According to r²SCAN-D4//ωB97X-D3(BJ), the gas-phase reaction Mo(MeCp)(CO)(NO) + Si(CH3)(OSiH3)3 → Mo(Si(OSiH3)3)(MeCp)(CH3)(CO)(NO) (second reactant: a molecular model of a methyl; surface modeled: a low-k organosilicate) (remark: not checked against measurements; the path may end in a higher isomer of the product) has a ΔrH(298 K) of -71.7 kJ/mol.
At the PW6B95-D3(BJ)//ωB97X-D3(BJ) level, the gas-phase protolysis Rh(MeCp)(chd) + HBr → Rh(chd)Br + MeCpH (MeCpH: 1-methylcyclopentadiene, chd: 1,3-cyclohexadiene) (remark: the same calculation in ωB97M-V missed its lab check on transition metals' reaction enthalpies) shows a ΔrH(298 K) of 67.8 kJ/mol.